DFT results

r2SCAN on HSE06 geometries run on gallium nitride (GaN), gallium–nitrogen divacancy, charge +3, spin 3/2, about Cs symmetry, nucleus: Ga with 4 N at 1.93 to 1.94 Å, 1.94 Å from the atom with the most spin, mean of 2 alike, the higher in isotropic coupling's size of 2 such (remark: a state with opposed spins is lower; the ground state is unsure) finished: e²qQ/h for ⁶⁹Ga = 11.0 MHz, spin density integrated over the atom's Voronoi cell = -0.006 electrons